First-principles data

orthorhombic Mn2NiSn (space group #40) / PBEsol / total DOS at the Fermi energy 0.834 states/eV per atom / spin polarisation in the vicinity of the Fermi level -9.79 % / largest atomic spin magnetic moment 2.769 Bohr magnetons
vacancy-ordered double perovskite Rb2MoCl6 / r2SCAN / total DOS at the Fermi energy 0.829 states/eV per atom / spin polarisation in the vicinity of the Fermi level 100 % / largest atomic spin magnetic moment 1.410 Bohr magnetons
WMn (space group Cmmm) / WC / total DOS at the Fermi energy 0.815 states/eV per atom / average band velocity magnitude at EF 4.556 10⁵ m/s / spin polarisation in the vicinity of the Fermi level 39.44 % / largest atomic spin magnetic moment 1.571 Bohr magnetons
monoclinic PtNi4Zn5 (space group #12), uniaxial strain ε = +3% along [100] / revTPSS (remark: doubtful) / total DOS at the Fermi energy 0.319 states/eV per atom